{"compound": "LiBa₂InO₄", "space_group": "Fddd", "method": "DFT-PBE", "formation energy [eV per atom]": -1.88}
{"compound": "AsPTe₃", "space_group": "P1", "method": "HSE06+D3", "formation energy [eV per atom]": 0.11}